Simulation summary

According to PBE0@PBE, K4Na4SiGe3As8 in C2 (-3.6% biaxial strain in the (001) plane, other dimensions held) has a calculated direct gap Eg,dir of 2.087 eV.
At the r2SCAN+rVV10 level, Al5Sb4Bi in R3m shows a calculated direct gap Eg,dir of 1.323 eV.
According to PBE0@PBE, Al2GaInMg2O8 in Pm has a calculated direct gap Eg,dir of 5.033 eV.
At the r2SCAN+D3(BJ) level, Ca2SrF6 in I4/mmm shows a calculated direct gap Eg,dir of 7.935 eV.
According to r2SCAN+D4, zinc-blende CdS in F-43m (+3% biaxial strain in the (001) plane) has a calculated direct gap Eg,dir of 1.406 eV. When unstrained CdS (sphalerite, F-43m) is measured, the band gap is 2.42 eV (298 K).
According to LDA, Zr2HfGeO8 in P-4m2 (at 16 gigapascals) has a calculated direct gap Eg,dir of 1.274 eV.
According to HSE06, PtZrS2Se2 in P3m1 has a calculated direct gap Eg,dir of 1.190 eV.
At the GGA-PBE level, TiHf2GeO8 in P2 (uniaxial strain ε = -0.75% along [001]) shows a calculated direct gap Eg,dir of 2.972 eV.